First-principles data

GeLi₂O₄Zn (Pc) was studied in r2SCAN+rVV10, where its net magnetic moment μ equals 0.00 Bohr magnetons per atom. ordered Hf₀.₈Ti₀.₂N (R3̄m) was studied in r2SCAN+rVV10, where its net magnetic moment μ equals 0.00 Bohr magnetons per atom. ZnMoN2 (P63mc) was studied in r²SCAN, where its net magnetic moment μ equals 0.00 Bohr magnetons per atom. Within r2SCAN+rVV10, Ca₂FN (I4₁/amd) is found to have a net magnetic moment μ of 0.00 Bohr magnetons per atom. Ga₅O₁₂Pr₃ (Ia3̄d) was studied in PBEsol (remark: 4f moments left out), where its net magnetic moment μ equals 0.00 Bohr magnetons per atom. Within r2SCAN+rVV10, FNTi (P4/nmm) is found to have a net magnetic moment μ of 0.00 Bohr magnetons per atom. Within r2SCAN+rVV10, Hg2SO4 (P1) is found to have a net magnetic moment μ of 0.00 Bohr magnetons per atom. CsBiPtO3 (C2/m) was studied in r²SCAN, where its net magnetic moment μ equals 0.00 Bohr magnetons per atom. CuMgSn (P4/nmm) was studied in r²SCAN, where its net magnetic moment μ equals 0.00 Bohr magnetons per atom. As₂O₈SbTl (P3̄) was studied in r²SCAN, where its net magnetic moment μ equals 0.00 Bohr magnetons per atom. HPd (R3̄m) was studied in r²SCAN, where its net magnetic moment μ equals 0.00 Bohr magnetons per atom. Within r²SCAN, Mo₅Re₃ (P4₂/nnm) is found to have a net magnetic moment μ of 0.00 Bohr magnetons per atom. Within r2SCAN+rVV10, ISb₂Te (R3̄m) is found to have a net magnetic moment μ of 0.00 Bohr magnetons per atom. L12 Fe₃Ni (Pm3̄m) was studied in r²SCAN, where its net magnetic moment μ equals 2.29 Bohr magnetons per atom. Within r2SCAN+D4, ZnAs2O3Cl2 (Pnma) is found to have a net magnetic moment μ of 0.00 Bohr magnetons per atom. Within r²SCAN, O₆Sn₂Zr (P4₂/mnm) is found to have a net magnetic moment μ of 0.00 Bohr magnetons per atom. Within r²SCAN, Na₂O₃Pd (C2/m) is found to have a net magnetic moment μ of 0.00 Bohr magnetons per atom. Within r2SCAN+U, Mn₂O₃ (C2/c) is found to have a net magnetic moment μ of 0.00 Bohr magnetons per atom. Within r²SCAN, Ge₂NiV₅ (I4/mcm) is found to have a net magnetic moment μ of 0.00 Bohr magnetons per atom. CaHgK₂ (Pbcm) was studied in r2SCAN+rVV10, where its net magnetic moment μ equals 0.00 Bohr magnetons per atom. Ni₄P (P4̄2₁c) was studied in r²SCAN, where its net magnetic moment μ equals 0.00 Bohr magnetons per atom. O₁₂UY₆ (R3̄) was studied in r²SCAN, where its net magnetic moment μ equals 0.00 Bohr magnetons per atom. Within r²SCAN, BNaO₇P₂ (Pcca) is found to have a net magnetic moment μ of 0.00 Bohr magnetons per atom. Within r²SCAN, Ag₄MoZn₅ (P4/mmm) is found to have a net magnetic moment μ of 0.00 Bohr magnetons per atom. Bi₃LiPd₅ (P6₃/mcm) was studied in r2SCAN+rVV10, where its net magnetic moment μ equals 0.00 Bohr magnetons per atom. Within r2SCAN+rVV10, AgBr₄Cl₂Cs₂Ge (P4/mmm) is found to have a net magnetic moment μ of 0.00 Bohr magnetons per atom. Within rev-vdW-DF2, B₂SSe₃W (Cm) is found to have a net magnetic moment μ of 0.00 Bohr magnetons per atom. Within r²SCAN, NaP₂Ru₂ (I4/mmm) is found to have a net magnetic moment μ of 0.00 Bohr magnetons per atom. GaSSi (R3̄m) was studied in HSE06, where its net magnetic moment μ equals 0.00 Bohr magnetons per atom. YIrAl (Pnma) was studied in r²SCAN, where its net magnetic moment μ equals 0.00 Bohr magnetons per atom. AcAgSb₂ (Imm2) was studied in r²SCAN, where its net magnetic moment μ equals 0.00 Bohr magnetons per atom. Within r²SCAN, NaCu2Si2 (I4/mmm) is found to have a net magnetic moment μ of 0.00 Bohr magnetons per atom.